Task: estimate the HSE06 on r²SCAN+rVV10 geometries result for Al-for-Hf substitution at the (010)-plane 180° ferroelectric domain wall in o-phase (Pca2_1) HfO2 (in-register polar layers, tetragonal pattern unchanged, biaxial strain -1% in the plane normal to the polar axis, defect charge -1, non-polar parent-cell position (0, 0, 0), 1 defect/53 Å² of wall) (remark: not checked against measurements; uncorrected for its images' field, which can attract the wall).
Answer: energy difference between the two domains (absolute value) 0.000 eV